Computed values

According to PET-OMAD-S (machine-learned potential), cubic GaIrRuTi (F-43m) has a bulk modulus B of 226 GPa. At the PET-MAD-S 1.6 (machine-learned potential) level, tetragonal AgK2F5 (P4/mmm) shows a bulk modulus B of 24 GPa. At the MACE-MPA-0 (machine-learned potential) level, tetragonal ordered MgS0.2Se0.8 (I4/mmm) shows a bulk modulus B of 63 GPa. At the PET-OMat-S (machine-learned potential) level, monoclinic TiRb2Br4I2 (C2/m) shows a bulk modulus B of 7 GPa. According to LDA, cubic SnMgF6 (Fm-3m) has a bulk modulus B of 88 GPa. According to HISS, monoclinic VHfSi2O7 (C2) has a bulk modulus B of 171 GPa. According to PET-OMAD-S (machine-learned potential), tetragonal Pb2BeMgAs4 (I-4) has a bulk modulus B of 49 GPa. According to HSE06, tetragonal In5RuLu (P4/mmm) has a bulk modulus B of 81 GPa.